{"compound": "cubic Ti3Ta3Ru8Sn2", "space_group": "Pm-3m, cubic", "method": "r²SCAN+rVV10", "compression modulus [GPa]": 246}
{"compound": "BaSi2Te5", "space_group": "Fd-3m", "method": "r2SCAN meta-GGA", "volume per atom [Å³/atom]": 37.4}
{"compound": "tetragonal Y2WC2Se2", "space_group": "I4/mmm, tetragonal", "method": "r2SCAN meta-GGA", "elastic shear modulus [GPa]": 58, "elastic modulus (E) [GPa]": 146}
{"compound": "C4HB3N3", "space_group": "R-3m", "method": "r²SCAN+rVV10", "computed band-gap energy [eV]": 2.21}
{"compound": "La4Cu2O5Se2", "space_group": "P-4m2", "method": "r2SCAN meta-GGA", "computed band-gap energy [eV]": 1.18}
{"compound": "tetragonal Zr2NbGe2 (310) surface", "space_group": "P4/mbm, tetragonal", "method": "r2SCAN meta-GGA", "specific surface energy [J m⁻²]": 2.14}
{"compound": "tetragonal SrB2C2", "space_group": "I4/mcm, tetragonal", "method": "HSE06 hybrid DFT", "computed band-gap energy [eV]": 0.87}
{"compound": "monoclinic BaHf6Ta2Sb4S24", "space_group": "C2/m, monoclinic", "method": "r2SCAN meta-GGA", "elongation of the Wulff polyhedron": 1.02, "Wulff shape flatness": 3.98, "percentage of total facet area from the dominant form in the equilibrium morphology [%]": 59, "average surface energy γ_avg of the Wulff particle [J m⁻²]": 0.20, "formation energy E_f of 5 nm NPs [eV per atom]": -1.214}